HSEsol run on MgCdAgInS4 in Cm (remark: doubtful: it includes the strain energy of another functional's geometry) finished: energy of mixing from Mg2AgInS4 and Cd2AgInS4 in the Cm structure = -0.933 meV/atom